Calculated properties

Task: estimate the r2SCAN meta-GGA result for LiCu [P4/mmm].
Answer: energy of formation 0.04 eV per atom